When MgSnO3 (C2/m, monoclinic) is calculated with DFT-PBEsol, the minimum distance between any two atoms is 1.923 Å.
We ran DFT-PBE on ordered Zr0.5Ti0.5NbN2 (C2/m, monoclinic) and found that its minimum distance between any two atoms is 2.142 Å.
We ran DFT-PBE on CdHg2Zn3Se6 (Cm, monoclinic) and found that its minimum distance between any two atoms is 2.471 Å.
We ran DFT-PBE on AuCu3Sn4 (C2/m, monoclinic) and found that its minimum distance between any two atoms is 2.541 Å.
When GaAl3 (P21/m) is calculated with DFT-PBE, the minimum distance between any two atoms is 2.845 Å.
We ran DFT-PBEsol on FePdAs2Se2 (P21, monoclinic) and found that its minimum distance between any two atoms is 2.299 Å.
We ran DFT (LDA) on ordered Ga0.8Al0.2As (Cm, monoclinic) and found that its minimum distance between any two atoms is 2.435 Å.
We ran DFT-PBEsol on NaNiSe2 (C2/c) and found that its minimum distance between any two atoms is 2.278 Å.
When PtNiAl2 (P21, monoclinic) is calculated with DFT-PBEsol, the minimum distance between any two atoms is 2.447 Å.
When Mn2Fe3 (C2/m, monoclinic) is calculated with DFT (LDA), the minimum distance between any two atoms is 2.381 Å.
When Sb4Se3Te3 (C2/m) is calculated with DFT-PBE, the minimum distance between any two atoms is 2.781 Å.
We ran DFT-PBEsol on CoPtGeSi (P21, monoclinic) and found that its minimum distance between any two atoms is 2.296 Å.
We ran DFT-PBEsol on Sn2STe (Cm) and found that its minimum distance between any two atoms is 2.885 Å.
We ran DFT-PBE on MgCd2Zn3O6 (C2, monoclinic) and found that its minimum distance between any two atoms is 1.992 Å.
When MgSiO3 (C2/m, monoclinic) is calculated with DFT-PBE, the minimum distance between any two atoms is 1.630 Å.
When Cd2HgS2Se (Cm, monoclinic) is calculated with DFT-r2SCAN, the minimum distance between any two atoms is 2.543 Å.